First-principles data

r²SCAN gives Ba2LaTaO6 [R-3] a lowest Γ-point phonon frequency excluding acoustic modes (imaginary reported as negative) of 29.82 1/cm, an average ε_∞ of 4.311, an isotropically averaged refractive index n(λ → ∞) of 2.076 and an optical birefringence (extraordinary minus ordinary) of -0.026.
HSE06 predicts that SiS2 [P3221] has a lowest Γ-point phonon frequency excluding acoustic modes (imaginary reported as negative) of 59.76 1/cm.